- low-density a-InGaZnO$_4$ (ρ = 5.24 g/cm³), mean spectrum of 8 random O atoms, no defects, quench #5, broadening = 1 eV, energy calibrated to expt. ZnO peak: LAK with a full core hole on r2SCAN geometries (remark: such values missed their lab check; a learned potential made the glass) O K-edge onset energy (σ = 0.25 Mb) 531.83 eV, E$_{centroid}$ (O K-edge XAS, 528–548 eV) 538.52 eV, O K-edge XAS peak position (only peak) 534.0 eV
- non-crystalline Ga-Zn oxide of metal composition Ga:Zn = 1:5, O atom (neighbours Zn at 1.93 Å (which has 4 O), Zn at 1.94 Å (4 O), Zn at 1.96 Å (4 O), Zn at 2.06 Å (5 O); 3.55 Å from the defect) at an O vacancy (charge 0; the missing O was bonded to 4 Zn; nearest metals Zn at 1.5 Å, Zn at 1.6 Å, Zn at 2.3 Å, Zn at 2.4 Å and Zn at 3.6 Å), 1 eV broadening, energies calibrated against the measured ZnO peak: LAK with a full core hole on r2SCAN geometries (remark: such values missed their lab check; a learned potential made the glass) O K-edge onset energy (σ = 0.25 Mb) 531.87 eV, E$_{centroid}$ (O K-edge XAS, 528–548 eV) 538.75 eV, O K-edge XANES peak energy (peak 1 of 4) 534.7 eV, hν at the 2nd of 4 O K-edge absorption maxima 536.8 eV, E$_{peak}$ (O K-edge absorption, peak 3 of 4) 538.4 eV, O K-edge XANES peak energy (peak 4 of 4) 544.6 eV
- amorphous Ga-Zn oxide (Ga:Zn = 1:2), O atom (neighbours Ga at 1.80 Å (which has 4 O), Zn at 1.88 Å (4 O), Zn at 1.93 Å (5 O)), defect-free, quenched sample 2, 1 eV broadening, energy scale calibrated to ZnO's measured peak: r2SCAN with half a core hole (remark: such values missed their lab check; a learned potential made the glass) O K-edge onset energy (σ = 0.25 Mb) 532.49 eV, E$_{centroid}$ (O K-edge XAS, 528–548 eV) 539.25 eV, O K-edge XAS peak position (only peak) 537.0 eV
- amorphous Ga-Zn oxide (Ga:Zn = 2:1), O atom (neighbours Ga at 1.90 Å (which has 4 O), Ga at 1.91 Å (4 O), Zn at 1.97 Å (4 O), Zn at 2.14 Å (5 O)), defect-free, quenched sample 6, 1 eV broadening, energy scale calibrated to ZnO's measured peak: r2SCAN with a full core hole (remark: such values missed their lab check; a learned potential made the glass) O K-edge onset energy (σ = 0.25 Mb) 533.26 eV, E$_{centroid}$ (O K-edge XAS, 528–548 eV) 538.72 eV, O K-edge XANES peak energy (peak 1 of 3) 535.1 eV, hν at the 2nd of 3 O K-edge absorption maxima 538.5 eV, E$_{peak}$ (O K-edge absorption, peak 3 of 3) 544.7 eV
- amorphous oxide with a metal composition of In:Ga:Zn = 2:1:2, O atom (of those within 4 Å) whose 1s level changes most at an O vacancy (charge 0): LAK with a full core hole on r2SCAN geometries (remark: such values missed their lab check; a learned potential made the glass; some sites may ionize in a larger cell; some sites include a lasting rearrangement of the glass) ⟨E$_{onset}$⟩ of the O K edge (mean of 27 sites, σ$_{abs}$ = 0.25 Mb, broadening 1 eV, aligned to exp. ZnO peak) 531.80 eV, min E$_{onset}$ of the O K edge (27 sites, σ$_{abs}$ = 0.25 Mb, broadening 1 eV, aligned to exp. ZnO peak) 530.98 eV, highest O K-edge XAS onset energy among 27 sites (at a cross section of 0.25 Mb, broadened by 1 eV, aligned to the experimental ZnO peak) 532.45 eV, O K-edge onset std. dev. (1σ, 27 sites) 0.46 eV, 5-site average of the K-shell photoabsorption threshold E$_{th}$ of O in a coordination environment of 2 In, 1 Ga and 1 Zn (0.25 Mb crossing, 1 eV smearing, calibrated to the experimental ZnO peak position) 531.69 eV
- non-crystalline In-Zn oxide of metal composition In:Zn = 1:5, O atom (neighbours Zn at 2.02 Å (which has 5 O), Zn at 2.05 Å (5 O), In at 2.20 Å (6 O), In at 2.26 Å (5 O)), no defects, quench #2, broadening = 1 eV, energy calibrated to expt. ZnO peak: LAK with a full core hole on r2SCAN geometries (remark: such values missed their lab check; a learned potential made the glass) O K-edge onset energy (σ = 0.25 Mb) 531.38 eV, E$_{centroid}$ (O K-edge XAS, 528–548 eV) 538.37 eV, O K-edge XANES peak energy (peak 1 of 2) 534.3 eV, hν at the 2nd of 2 O K-edge absorption maxima 538.9 eV
- amorphous In-Ga-Zn oxide (In:Ga:Zn = 2:1:3), O atom (neighbours In at 2.11 Å (which has 5 O), In at 2.17 Å (6 O), In at 2.17 Å (6 O), In at 2.22 Å (6 O)), defect-free, quenched sample 7, 1 eV broadening, energy scale calibrated to ZnO's measured peak: r2SCAN with half a core hole (remark: such values missed their lab check; a learned potential made the glass) O K-edge onset energy (σ = 0.25 Mb) 531.51 eV, E$_{centroid}$ (O K-edge XAS, 528–548 eV) 538.53 eV, O K-edge XANES peak energy (peak 1 of 2) 533.6 eV, hν at the 2nd of 2 O K-edge absorption maxima 539.2 eV
- non-crystalline In-Ga oxide of metal composition In:Ga = 3:1, O atom (neighbours Ga at 1.98 Å (which has 4 O), In at 2.15 Å (5 O), In at 2.22 Å (5 O), In at 2.27 Å (5 O); 2.7 Å from the defect) at an O vacancy (charge 0; the missing O was bonded to 4 In; nearest metals In at 1.5 Å, In at 2.2 Å, In at 2.2 Å, In at 2.5 Å and In at 3.7 Å), 1 eV broadening, energies calibrated against the measured ZnO peak: r2SCAN with half a core hole (remark: such values missed their lab check; a learned potential made the glass) O K-edge onset energy (σ = 0.25 Mb) 531.09 eV, E$_{centroid}$ (O K-edge XAS, 528–548 eV) 538.32 eV, O K-edge XANES peak energy (peak 1 of 2) 533.4 eV, hν at the 2nd of 2 O K-edge absorption maxima 538.2 eV
- non-crystalline In-Ga oxide of metal composition In:Ga = 1:1, O atom (of those within 4 Å) whose 1s level changes most at an O vacancy (charge +2): r2SCAN with half a core hole (remark: such values missed their lab check; a learned potential made the glass; some sites aren't minima in HSE06; some sites include a lasting rearrangement of the glass) ⟨E$_{onset}$⟩ of the O K edge (mean of 38 sites, σ$_{abs}$ = 0.25 Mb, broadening 1 eV, aligned to exp. ZnO peak) 531.76 eV, min E$_{onset}$ of the O K edge (38 sites, σ$_{abs}$ = 0.25 Mb, broadening 1 eV, aligned to exp. ZnO peak) 530.61 eV, highest O K-edge XAS onset energy among 38 sites (at a cross section of 0.25 Mb, broadened by 1 eV, aligned to the experimental ZnO peak) 532.97 eV, O K-edge onset std. dev. (1σ, 38 sites) 0.56 eV, mean E$_{onset}$ at the O K edge (10 sites bonded to 2 In + 1 Ga, threshold 0.25 Mb, broadening 1 eV, calibrated to expt. ZnO peak) 531.43 eV, mean E$_{onset}$ at the O K edge (3 sites bonded to 2 In + 2 Ga, threshold 0.25 Mb, broadening 1 eV, calibrated to expt. ZnO peak) 532.50 eV
- amorphous oxide with a metal composition of In:Ga:Zn = 1:4:1, O atom (neighbours Ga at 1.79 Å (which has 4 O), Ga at 1.84 Å (5 O), Ga at 2.08 Å (6 O)), no defects, quench #1, broadening = 1 eV, energy calibrated to expt. ZnO peak: LAK with a full core hole on r2SCAN geometries (remark: such values missed their lab check; a learned potential made the glass) O K-edge onset energy (σ = 0.25 Mb) 532.64 eV, E$_{centroid}$ (O K-edge XAS, 528–548 eV) 538.99 eV, O K-edge XANES peak energy (peak 1 of 3) 534.7 eV, hν at the 2nd of 3 O K-edge absorption maxima 539.0 eV, E$_{peak}$ (O K-edge absorption, peak 3 of 3) 543.9 eV
- amorphous In-Ga-Zn oxide (In:Ga:Zn = 1:3:6), O atom (neighbours Ga at 1.89 Å (which has 4 O), Zn at 2.00 Å (4 O), In at 2.15 Å (5 O), Zn at 2.16 Å (3 O); 2.4 Å from the defect) at an O vacancy (charge 0; the missing O was bonded to 1 Ga and 3 Zn; nearest metals Zn at 1.5 Å, Ga at 2.2 Å, Zn at 2.4 Å, Zn at 2.6 Å and Ga at 3.1 Å), 1 eV broadening, energy scale calibrated to ZnO's measured peak: LAK with a full core hole on r2SCAN geometries (remark: such values missed their lab check; a learned potential made the glass; it may ionize in a larger cell) O K-edge onset energy (σ = 0.25 Mb) 531.39 eV, E$_{centroid}$ (O K-edge XAS, 528–548 eV) 538.48 eV, O K-edge XANES peak energy (peak 1 of 2) 534.1 eV, hν at the 2nd of 2 O K-edge absorption maxima 542.2 eV
- non-crystalline In-Ga oxide of metal composition In:Ga = 1:5, O atom (neighbours Ga at 1.84 Å (which has 4 O), Ga at 1.84 Å (4 O), Ga at 2.08 Å (5 O)), no defects, quench #8, broadening = 1 eV, energy calibrated to expt. ZnO peak: r2SCAN with a full core hole (remark: such values missed their lab check; a learned potential made the glass) O K-edge onset energy (σ = 0.25 Mb) 532.73 eV, E$_{centroid}$ (O K-edge XAS, 528–548 eV) 538.73 eV, O K-edge XANES peak energy (peak 1 of 3) 534.7 eV, hν at the 2nd of 3 O K-edge absorption maxima 538.0 eV, E$_{peak}$ (O K-edge absorption, peak 3 of 3) 545.2 eV
- amorphous oxide with a metal composition of In:Ga:Zn = 3:2:1, O atom (neighbours In at 2.04 Å (which has 5 O), In at 2.07 Å (4 O), In at 2.25 Å (4 O); 3.54 Å from the defect) at an O vacancy (charge 0; the missing O was bonded to 2 In and 1 Ga; nearest metals In at 1.8 Å, In at 2.3 Å, Ga at 2.6 Å, Ga at 3.0 Å and Ga at 3.3 Å), 1 eV broadening, energies calibrated against the measured ZnO peak: r2SCAN with a full core hole (remark: such values missed their lab check; a learned potential made the glass; it may ionize in a larger cell) O K-edge onset energy (σ = 0.25 Mb) 530.49 eV, E$_{centroid}$ (O K-edge XAS, 528–548 eV) 538.16 eV, O K-edge XANES peak energy (peak 1 of 4) 532.0 eV, hν at the 2nd of 4 O K-edge absorption maxima 536.8 eV, E$_{peak}$ (O K-edge absorption, peak 3 of 4) 544.2 eV, O K-edge XANES peak energy (peak 4 of 4) 546.8 eV
- non-crystalline Ga-Zn oxide of metal composition Ga:Zn = 1:1, O atom (neighbours Ga at 1.85 Å (which has 4 O), Zn at 2.03 Å (4 O), Zn at 2.04 Å (4 O), Zn at 2.07 Å (5 O)), no defects, quench #8, broadening = 1 eV, energy calibrated to expt. ZnO peak: r2SCAN with half a core hole (remark: such values missed their lab check; a learned potential made the glass) O K-edge onset energy (σ = 0.25 Mb) 532.63 eV, E$_{centroid}$ (O K-edge XAS, 528–548 eV) 538.97 eV, O K-edge XANES peak energy (peak 1 of 2) 535.5 eV, hν at the 2nd of 2 O K-edge absorption maxima 541.9 eV
- amorphous In-Ga-Zn oxide (In:Ga:Zn = 5:1:3), O atom (neighbours Ga at 1.88 Å (which has 4 O), Zn at 2.06 Å (4 O), Zn at 2.12 Å (5 O), In at 2.25 Å (6 O)), defect-free, quenched sample 6, 1 eV broadening, energy scale calibrated to ZnO's measured peak: r2SCAN with half a core hole (remark: such values missed their lab check; a learned potential made the glass) O K-edge onset energy (σ = 0.25 Mb) 532.31 eV, E$_{centroid}$ (O K-edge XAS, 528–548 eV) 538.59 eV, O K-edge XANES peak energy (peak 1 of 3) 534.8 eV, hν at the 2nd of 3 O K-edge absorption maxima 537.7 eV, E$_{peak}$ (O K-edge absorption, peak 3 of 3) 539.0 eV
- amorphous Ga$_2$O$_3$ (a-Ga$_2$O$_3$), O atom (neighbours Ga at 1.85 Å (which has 4 O), Ga at 1.92 Å (5 O), Ga at 1.95 Å (5 O)), no defects, quench #8, broadening = 1 eV, energy calibrated to expt. ZnO peak: LAK with a full core hole on r2SCAN geometries (remark: such values missed their lab check; a learned potential made the glass) O K-edge onset energy (σ = 0.25 Mb) 532.64 eV, E$_{centroid}$ (O K-edge XAS, 528–548 eV) 538.89 eV, O K-edge XANES peak energy (peak 1 of 3) 535.5 eV, hν at the 2nd of 3 O K-edge absorption maxima 540.1 eV, E$_{peak}$ (O K-edge absorption, peak 3 of 3) 542.3 eV
- amorphous oxide with a metal composition of In:Ga:Zn = 4:1:1, O atom (neighbours In at 2.07 Å (which has 5 O), In at 2.14 Å (4 O), In at 2.20 Å (6 O); 2.36 Å from the defect) at an O vacancy (charge +2; the missing O was bonded to 4 In; nearest metals In at 2.2 Å, In at 2.5 Å, In at 2.5 Å, In at 2.6 Å and In at 3.1 Å), 1 eV broadening, energies calibrated against the measured ZnO peak: r2SCAN with a full core hole (remark: such values missed their lab check; a learned potential made the glass) O K-edge onset energy (σ = 0.25 Mb) 531.28 eV, E$_{centroid}$ (O K-edge XAS, 528–548 eV) 538.13 eV, O K-edge XANES peak energy (peak 1 of 4) 533.7 eV, hν at the 2nd of 4 O K-edge absorption maxima 536.6 eV, E$_{peak}$ (O K-edge absorption, peak 3 of 4) 538.8 eV, O K-edge XANES peak energy (peak 4 of 4) 547.0 eV
- amorphous In-Ga-Zn oxide (In:Ga:Zn = 2:3:1), O atom (neighbours Ga at 1.79 Å (which has 4 O), In at 2.06 Å (6 O)), defect-free, quenched sample 2, 1 eV broadening, energy scale calibrated to ZnO's measured peak: LAK with a full core hole on r2SCAN geometries (remark: such values missed their lab check; a learned potential made the glass) O K-edge onset energy (σ = 0.25 Mb) 530.97 eV, E$_{centroid}$ (O K-edge XAS, 528–548 eV) 537.99 eV, O K-edge XANES peak energy (peak 1 of 3) 533.7 eV, hν at the 2nd of 3 O K-edge absorption maxima 539.4 eV, E$_{peak}$ (O K-edge absorption, peak 3 of 3) 546.5 eV
- non-crystalline In-Zn oxide of metal composition In:Zn = 1:2, O atom (of a hydroxyl; neighbours In at 2.22 Å (which has 6 O), In at 2.26 Å (6 O), Zn at 2.29 Å (5 O); H at 0.973 Å; 0.97 Å from the defect) at interstitial H (charge +1; as a hydroxyl; nearest metals Zn at 2.3 Å, Zn at 2.5 Å, In at 2.7 Å, In at 2.7 Å and In at 2.7 Å), 1 eV broadening, energies calibrated against the measured ZnO peak: r2SCAN with a full core hole (remark: such values missed their lab check; a learned potential made the glass) O K-edge onset energy (σ = 0.25 Mb) 533.13 eV, E$_{centroid}$ (O K-edge XAS, 528–548 eV) 539.25 eV, O K-edge XANES peak energy (peak 1 of 3) 535.5 eV, hν at the 2nd of 3 O K-edge absorption maxima 539.1 eV, E$_{peak}$ (O K-edge absorption, peak 3 of 3) 544.4 eV
- non-crystalline In-Zn oxide of metal composition In:Zn = 1:1, O atom (neighbours In at 2.09 Å (which has 5 O), Zn at 2.11 Å (5 O), In at 2.12 Å (5 O), In at 2.19 Å (6 O)), no defects, quench #6, broadening = 1 eV, energy calibrated to expt. ZnO peak: r2SCAN with half a core hole (remark: such values missed their lab check; a learned potential made the glass) O K-edge onset energy (σ = 0.25 Mb) 531.88 eV, E$_{centroid}$ (O K-edge XAS, 528–548 eV) 538.55 eV, O K-edge XANES peak energy (peak 1 of 3) 534.6 eV, hν at the 2nd of 3 O K-edge absorption maxima 536.8 eV, E$_{peak}$ (O K-edge absorption, peak 3 of 3) 539.5 eV
- non-crystalline In-Zn oxide of metal composition In:Zn = 1:3, random O atom, in the absence of defects: r2SCAN with half a core hole (remark: such values missed their lab check; a learned potential made the glass) mean E$_{onset}$ at the O K edge (22 sites bonded to 1 In + 3 Zn, threshold 0.25 Mb, broadening 1 eV, calibrated to expt. ZnO peak) 531.73 eV, O K-edge onset for O bonded to 4 Zn (σ = 0.25 Mb, 1 eV broadening, calibrated to expt. ZnO peak, avg. of 9 sites) 532.04 eV, mean O K-edge centroid energy for 56 sites (528–548 eV window, 1 eV broadening, calibrated against the experimental ZnO peak) 538.65 eV, O K-edge absorption centroid (528–548 eV, 1 eV broadening, calibrated to the measured ZnO peak, minimum over 56 sites) 538.03 eV, highest O K-edge XAS centroid among 56 sites (528–548 eV window, 1 eV broadening, aligned to the experimental peak of ZnO) 539.35 eV, site-to-site variation (1σ) in the O K-edge XAS centroid energy across 56 sites 0.28 eV
- non-crystalline In-Zn oxide of metal composition In:Zn = 5:1, O atom (neighbours In at 2.10 Å (which has 5 O), In at 2.12 Å (5 O), In at 2.30 Å (6 O), In at 2.31 Å (5 O); 2.43 Å from the defect) at an O vacancy (charge 0; the missing O was bonded to 4 In; nearest metals In at 1.9 Å, In at 2.3 Å, In at 2.5 Å, In at 2.7 Å and Zn at 3.1 Å), 1 eV broadening, energies calibrated against the measured ZnO peak: r2SCAN with half a core hole (remark: such values missed their lab check; a learned potential made the glass; it may ionize in a larger cell) O K-edge onset energy (σ = 0.25 Mb) 531.07 eV, E$_{centroid}$ (O K-edge XAS, 528–548 eV) 538.10 eV, O K-edge XANES peak energy (peak 1 of 3) 533.2 eV, hν at the 2nd of 3 O K-edge absorption maxima 535.7 eV, E$_{peak}$ (O K-edge absorption, peak 3 of 3) 539.3 eV
- amorphous In-Ga oxide (In:Ga = 1:2), O atom (neighbours Ga at 1.83 Å (which has 4 O), In at 2.06 Å (5 O), In at 2.15 Å (5 O)), defect-free, quenched sample 5, 1 eV broadening, energy scale calibrated to ZnO's measured peak: r2SCAN with half a core hole (remark: such values missed their lab check; a learned potential made the glass) O K-edge onset energy (σ = 0.25 Mb) 531.92 eV, E$_{centroid}$ (O K-edge XAS, 528–548 eV) 538.83 eV, O K-edge XANES peak energy (peak 1 of 5) 533.6 eV, hν at the 2nd of 5 O K-edge absorption maxima 536.5 eV, E$_{peak}$ (O K-edge absorption, peak 3 of 5) 539.9 eV, O K-edge XANES peak energy (peak 4 of 5) 544.2 eV
- amorphous oxide with a metal composition of In:Ga:Zn = 3:1:2, mean spectrum of 8 random O atoms, no defects, quench #7, broadening = 1 eV, energy calibrated to expt. ZnO peak: LAK with a full core hole on r2SCAN geometries (remark: such values missed their lab check; a learned potential made the glass) O K-edge onset energy (σ = 0.25 Mb) 531.60 eV, E$_{centroid}$ (O K-edge XAS, 528–548 eV) 538.38 eV, O K-edge XANES peak energy (peak 1 of 2) 533.6 eV, hν at the 2nd of 2 O K-edge absorption maxima 537.8 eV
- amorphous oxide with a metal composition of In:Ga:Zn = 5:1:6, O atom (neighbours Zn at 1.90 Å (which has 4 O), In at 2.13 Å (6 O), In at 2.17 Å (6 O), In at 2.40 Å (6 O)), no defects, quench #7, broadening = 1 eV, energy calibrated to expt. ZnO peak: r2SCAN with a full core hole (remark: such values missed their lab check; a learned potential made the glass) O K-edge onset energy (σ = 0.25 Mb) 531.88 eV, E$_{centroid}$ (O K-edge XAS, 528–548 eV) 538.27 eV, O K-edge XANES peak energy (peak 1 of 3) 534.1 eV, hν at the 2nd of 3 O K-edge absorption maxima 538.7 eV, E$_{peak}$ (O K-edge absorption, peak 3 of 3) 545.2 eV
- non-crystalline In-Zn oxide of metal composition In:Zn = 2:1, O atom (neighbours In at 2.07 Å (which has 5 O), In at 2.19 Å (6 O), In at 2.29 Å (6 O), In at 2.40 Å (6 O)), no defects, quench #5, broadening = 1 eV, energy calibrated to expt. ZnO peak: r2SCAN with a full core hole (remark: such values missed their lab check; a learned potential made the glass) O K-edge onset energy (σ = 0.25 Mb) 530.64 eV, E$_{centroid}$ (O K-edge XAS, 528–548 eV) 538.14 eV, O K-edge XANES peak energy (peak 1 of 2) 533.0 eV, hν at the 2nd of 2 O K-edge absorption maxima 538.0 eV
- non-crystalline In-Ga oxide of metal composition In:Ga = 2:1, O atom (neighbours Ga at 1.86 Å (which has 4 O), In at 2.25 Å (5 O), In at 2.35 Å (6 O), In at 2.41 Å (6 O); 2.4 Å from the defect) at an O vacancy (charge 0; the missing O was bonded to 1 In and 2 Ga; nearest metals Ga at 1.7 Å, Ga at 2.0 Å, In at 2.4 Å, In at 2.9 Å and Ga at 3.7 Å), 1 eV broadening, energies calibrated against the measured ZnO peak: r2SCAN with a full core hole (remark: such values missed their lab check; a learned potential made the glass; it may ionize in a larger cell) O K-edge onset energy (σ = 0.25 Mb) 531.20 eV, E$_{centroid}$ (O K-edge XAS, 528–548 eV) 538.41 eV, O K-edge XANES peak energy (peak 1 of 3) 532.9 eV, hν at the 2nd of 3 O K-edge absorption maxima 539.9 eV, E$_{peak}$ (O K-edge absorption, peak 3 of 3) 547.2 eV